DFT results

| formula | space group | functional | result |
|---|---|---|---|
| B<sub>2</sub>GaRu<sub>2</sub> | I4/mmm | r2SCAN | n(Ru 4d) per atom summed over filled states 7.3; mean energy of the filled ruthenium 4d states measured from the Fermi level -2.68 eV; n(Ga 4s) per atom summed over filled states 1.0; mean energy of the filled gallium 4s states measured from the Fermi level -7.18 eV; n(Ga 4p) per atom summed over filled states 2.1; mean energy of the filled gallium 4p states measured from the Fermi level -3.64 eV |
| Y2CoNiSn4 | Pm | r2SCAN | n(Sn 5s) per atom summed over filled states 1.4; mean energy of the filled tin 5s states measured from the Fermi level -7.94 eV; n(Sn 5p) per atom summed over filled states 2.9; mean energy of the filled tin 5p states measured from the Fermi level -3.24 eV |
| Al<sub>3</sub>La<sub>2</sub>MgNi<sub>2</sub> | Cm | r2SCAN | n(Al 3p) per atom summed over filled states 2.3; mean energy of the filled aluminum 3p states measured from the Fermi level -2.53 eV |
| HfZr2TiCu2 | P4mm | r2SCAN | n(Cu 3d) per atom summed over filled states 9.7; mean energy of the filled copper 3d states measured from the Fermi level -3.56 eV |